DFT results

crystal, case, method, remark, result
a free-standing (100) film of 6 cation layers cut from brookite (Pbca) TiO2, "indexed on a 9.2 × 5.4 × 5.1 Å cell, bare", r²SCAN+rVV10, not checked against measurements, "mean bond length in cation layer 1 (counted from the surface, mean of both faces) 1.852 Å; mean bond length in cation layer 2 (counted from the surface, mean of both faces) 1.941 Å; mean bond length in cation layer 3 (counted from the surface, mean of both faces) 1.944 Å"
"freestanding HfO2 membrane with (101) faces and 8 cation layers, derived from the polar oIII polymorph (Pca2_1)", "P ∥ c, 3 × (O → NH) per face, 36 Å² cell", r²SCAN+rVV10, not checked against measurements; it may have no barrier to the lower form; only metastable, mean bond length in cation layer 1 (counted from the polarization's positive face) 2.079 Å; mean bond length in cation layer 2 (counted from the polarization's positive face) 2.119 Å; mean bond length in cation layer 3 (counted from the polarization's positive face) 2.126 Å; mean bond length in cation layer 4 (counted from the polarization's positive face) 2.108 Å; mean bond length in cation layer 5 (counted from the polarization's positive face) 2.104 Å; mean bond length in cation layer 6 (counted from the polarization's positive face) 2.133 Å
"freestanding ZrO2 membrane with (011) faces and 8 cation layers, derived from the polar oIII polymorph (Pca2_1)", "polarization axis c, -3% applied biaxial strain, 1 OH⁻ bound to the positively poled surface and as many H⁺ to the negatively poled one per 36 Å² cell", r²SCAN+rVV10, not checked against measurements; it may have no barrier to the lower form; only metastable, mean bond length in cation layer 1 (counted from the polarization's positive face) 2.076 Å; mean bond length in cation layer 2 (counted from the polarization's positive face) 2.118 Å; mean bond length in cation layer 3 (counted from the polarization's positive face) 2.133 Å; mean bond length in cation layer 4 (counted from the polarization's positive face) 2.130 Å; mean bond length in cation layer 5 (counted from the polarization's positive face) 2.155 Å; mean bond length in cation layer 6 (counted from the polarization's positive face) 2.162 Å
"m-Hf0.5Zr0.5O2 (011) slab in vacuum (P21/c, 3 cation layers)", "bare, with alternating planes of hafnium and zirconium", r²SCAN+rVV10, not checked against measurements, mean bond length in cation layer 1 (counted from the face with the higher vacuum level) 2.065 Å; mean bond length in cation layer 2 (counted from the face with the higher vacuum level) 2.099 Å; mean bond length in cation layer 3 (counted from the face with the higher vacuum level) 2.048 Å
isolated Al2O3(001) slab of 6 cation layers built from the θ phase (C2/m), "indexed on a 11.8 × 2.9 × 5.6 Å cell, 2×1 cell, with 2 × (O replaced by NH) on each face per 34 Å² cell", r²SCAN+rVV10, not checked against measurements, "mean bond length in cation layer 1 (counted from the surface, mean of both faces) 1.866 Å; mean bond length in cation layer 2 (counted from the surface, mean of both faces) 1.838 Å; mean bond length in cation layer 3 (counted from the surface, mean of both faces) 1.851 Å"
"wurtzite AlN (0001) slab model (space group P63mc, 10 cation layers, no substrate)", "3 each of F⁻ and H⁺ adsorbed on the positive and negative surfaces, respectively, per 2×2 cell of 33 Å²", r²SCAN+rVV10, not checked against measurements, mean bond length in cation layer 1 (counted from the polarization's positive face) 1.855 Å; mean bond length in cation layer 2 (counted from the polarization's positive face) 1.892 Å; mean bond length in cation layer 3 (counted from the polarization's positive face) 1.890 Å; mean bond length in cation layer 4 (counted from the polarization's positive face) 1.890 Å; mean bond length in cation layer 5 (counted from the polarization's positive face) 1.890 Å; mean bond length in cation layer 6 (counted from the polarization's positive face) 1.889 Å
"3-cation-layer α-Ga2O3(11-20) slab (corundum, R-3c) in vacuum", "orientation given in the axes of a 5.0 × 5.0 × 13.4 Å cell, both faces clean", r²SCAN+rVV10, not checked against measurements; it may have no barrier to the lower form; only metastable, "mean bond length in cation layer 1 (counted from the surface, mean of both faces) 1.938 Å; mean bond length in cation layer 2 (counted from the surface, mean of both faces) 1.975 Å"
isolated slab of 12 cation layers cleaved from bulk Fm-3m fluorite CeO2 parallel to (110), without adsorbed species, r²SCAN+rVV10, not checked against measurements, "mean bond length in cation layer 1 (counted from the surface, mean of both faces) 2.274 Å; mean bond length in cation layer 2 (counted from the surface, mean of both faces) 2.351 Å; mean bond length in cation layer 3 (counted from the surface, mean of both faces) 2.348 Å; mean bond length in cation layer 4 (counted from the surface, mean of both faces) 2.351 Å; mean bond length in cation layer 5 (counted from the surface, mean of both faces) 2.349 Å; mean bond length in cation layer 6 (counted from the surface, mean of both faces) 2.350 Å"